First-principles data

Within r2SCAN+rVV10, a surface Al atom (bonded to 3 N, and to O of the adsorbate; 0.1 Å above the adsorbate-free surface's top heavy atom) beside reacted MeOH (split into CH3O (on Al) and H (on N)) on bare AlN(10-10) (coverage 1.08 per nm²) (remark: other products may be lower) is found to have a distance from Al to its nearest bonded N neighbour of 1.89 angstrom, a distance from Al to its farthest bonded N neighbor of 1.92 angstrom and a d(Al–O_ads) of 1.71 angstrom.